Calculated properties

CuSnPAs (space group I212121) by DFT (PBEsol) -> volume 22 Å³ per atom
Mo$_2$Ta$_3$Nb$_4$ (space group P$\bar{3}$m1) by HSE06 hybrid DFT -> volume 17 Å³ per atom